Task: estimate the HSE06 on r²SCAN geometries result for an In atom (bonded to 5 O and 1 H; to 6 O without the defect; 2.31 Å from the defect) at an O vacancy holding two H (charge 0; as two H on metals; the missing O was bonded to 2 In, 1 Ga and 1 Zn; nearest metals Ga at 1.8 Å, In at 2.2 Å, In at 2.3 Å, Zn at 2.3 Å and In at 3.6 Å) in melt-quenched amorphous InGaZnO4 (quench rate 270 K/ps) (remark: such values missed their lab check, which had only other elements; a learned potential made the glass).
Answer: indium-115 quadrupolar coupling C_Q 237 MHz